[r²SCAN] WMoN2 [P-3m1], +1% uniaxial strain along [0001]: density of states within about 0.2 eV of the Fermi energy = 0.440 states/eV per atom, mean Fermi speed = 7.458 10⁵ m/s
[r²SCAN] trigonal Cd3S2Se [P3m1]: theoretical band gap = 1.11 eV
[SevenNet-l3i5 (machine-learned potential)] CaMnSe3 [I4/m], +1.5% biaxial strain in the (110) plane (remark: not the ground state; doubtful): volume = 23.1 Å³ per atom
[PBEsol+U] tetragonal Sr2TiSnO6 [P4/mmm], on the lattice of Ba2TiSnO6 (remark: doubtful): hole effective mass m_h* harmonically averaged over directions = 1.103 m_e
[PBE+D3(BJ)] FeZnAsCl [Cm]: D_calc = 4.318 g/cm3, mean nearest-neighbor separation = 2.379 Å, cell parameter a = 14.53 Å, lattice constant b = 4.037 Å, unit cell dimension c = 6.905 Å, lattice parameter β (conventional cell) = 118.4 degrees
[PBEsol] tetragonal zinc indium telluride (ZnIn2Te4) [I-4], at 1.5 GPa: cell parameter a = 6.016 Å, unit cell dimension c = 12.10 Å, D_calc = 6.107 g/cm3, mean nearest-neighbor separation = 2.671 Å, shortest center-to-vertex distance in the Zn coordination polyhedron = 2.624 Å, longest Zn–X distance (X = first-shell neighbor) = 2.624 Å [measured: ZnIn2Te4 (defect chalcopyrite, I-4) at ambient pressure: a = 6.122, c = 12.24 Å (298 K), density 5.83 g/cm³]
[SevenNet-0 (machine-learned potential)] rhombohedral MnFeCo3Ni3 [R-3m], +0.8% biaxial strain in the (0001) plane: strain energy E_s = 1.226 meV atom⁻¹, average in-plane stress (σ_xx + σ_yy)/2 (tensile > 0) = 2.167 GPa
[PBEsol] tetragonal SrCoAsO2 [P4/mmm] (remark: doubtful): density of states within about 0.2 eV of the Fermi energy = 1.048 states/eV per atom, spin polarisation in the vicinity of the Fermi level = -49.32 %, maximum local spin moment = 1.536 Bohr magnetons
[PBE] cubic LaNiO3, at 2 GPa: cell parameter a = 3.821 Å, D_calc = 7.308 g/cm3, mean nearest-neighbor separation = 2.069 Å [measured: LaNiO3 (rhombohedral, R-3c) at ambient pressure: density 7.219 g/cm³]
[LDA] As [Cmce], +3% uniaxial strain along [001]: density of states within about 0.2 eV of the Fermi energy = 0.087 states/eV per atom, strain energy E_s = 1.720 meV atom⁻¹, uniaxial stress (tension positive) = 0.815 GPa
[r²SCAN] monoclinic BiScN2 [C2/m]: hole effective mass m_h* harmonically averaged over directions = 0.394 m_e
[PBEsol] SrBiCuS3 [Cmcm]: D_calc = 5.756 g/cm3, mean nearest-neighbor separation = 2.536 Å, cell parameter a = 3.953 Å, lattice constant b = 12.81 Å, unit cell dimension c = 10.40 Å, avg. NN distance at the Bi site (6 neighbors) = 2.792 Å